DFT results

When an In atom (neighbours O at 2.08, 2.12, 2.17 and 2.42 Å; H at 1.73 Å; nearest metal Zn at 3.05 Å; 1.73 Å from the defect) at an O vacancy holding two H (charge 0; as two H on metals; the missing O was bonded to 3 In and 1 Zn; nearest metals In at 2.1 Å, Zn at 2.3 Å, In at 2.5 Å, In at 2.6 Å and Zn at 3.4 Å) in amorphous oxide with a metal composition of In:Ga:Zn = 1:1:2 is calculated with r2SCAN ΔSCF (remark: not checked against measurements; a learned potential made the glass; includes a lasting rearrangement of the glass), the In 3d core-level shift (CLS) from the mean In binding energy in the pristine film is 0.30 eV.
When interstitial Cd in diamond cubic Si (Fd-3m) (charge +1, spin 1/2, about Td symmetry, nucleus: Si with 4 Si at 2.36 Å, 7.08 Å from the atom with the most spin, mean of 4 alike) is calculated with DD-PBE0 on HSE06 geometries (remark: this charge is never the stable one; probably depends on the cell's size), the integrated spin magnetization in the atom's Voronoi volume is 0.001 electrons.
We ran PBEsol ΔSCF on r2SCAN geometries on the complex formed by a B dopant on a Si site and a C dopant on an O site (B$_{Si}$–C$_{O}$) in quartz (SiO$_2$) (P3$_2$21, no. 154) (charge +1, atom: B with 2 O at 1.33 to 1.34 Å and 1 C at 1.59 Å, part of the defect) (remark: such values missed their lab check, which had only other elements) and found that its ΔE$_B$(B 1s) relative to B_Si (q = -1) is 1.70 eV.
We ran rev-vdW-DF2 on r2SCAN+rVV10 geometries on one He atom in Ta$_2$O$_5$ in the amorphous state (at the migration bottleneck of one glass model, inside a ring with 7 Ta and 7 O members, centred 1.73 Å from the nearest atom before gas insertion, tightest contact 2.09 Å from guest He to host O) (remark: not checked against measurements; a learned potential made the glass) and found that its percolation barrier for permeation through the glass, measured from the free gas is 0.90 eV and its E$_a$ for diffusion (highest transition state on the easiest route through the glass vs. the most stable site) is 0.91 eV.
When CH$_2$CHCHCH$_2$O* on Ir(211) is calculated with rev-vdW-DF2, the smallest bond length between C of the adsorbate and Ir of the surface is 2.11 angstrom, the smallest bond length between O of the adsorbate and Ir of the surface is 1.93 angstrom, the longest C–C bond in the adsorbed species is 1.52 angstrom and the d(C–O) in the adsorbate is 1.42 angstrom.
We ran B3LYP-D4/C-PCM on the intermediate in the aqueous cleavage of the Si-N bond of Si(OH)2-NH in the ring Si(OH)2NH(SiH2NH)2 (a cluster model of silicon nitride) by OH⁻ (3 further explicit waters, etchant at 1 mol/L, associative path; at this point: adduct) and found that its Si–N(leaving group) distance is 1.761 angstrom.
We ran r2SCAN+rVV10//rev-vdW-DF2 on cyclo[C(CH$_2$CH$_3$)(SiI$_3$)CHCHCHCH] adsorbed on the Ni-terminated (100) surface of δ-Ni$_2$Si (lattice axes b < a < c) (remark: the same calculation in rev-vdW-DF2 missed its lab check on binding energies) and found that its harmonic free energy of adsorption at 10 Pa and 200 °C is -0.73 eV, its harmonic free energy of adsorption at 10 Pa and 300 °C is -0.40 eV and its harmonic free energy of adsorption at 10 Pa and 400 °C is -0.07 eV.
We ran scalar-relativistic r2SCAN on the isolated neutral Re–Hg diatomic system (lowest electronic state identified) and found that its highest occupied molecular orbital energy at a separation of 1 Å is -4.91 eV, its highest occupied molecular orbital energy at a separation of 1.1 Å is -5.11 eV, its highest occupied molecular orbital energy at a separation of 1.2 Å is -5.27 eV, its highest occupied molecular orbital energy at a separation of 1.3 Å is -4.97 eV, its highest occupied molecular orbital energy at a separation of 1.4 Å is -4.50 eV and its highest occupied molecular orbital energy at a separation of 1.5 Å is -4.42 eV.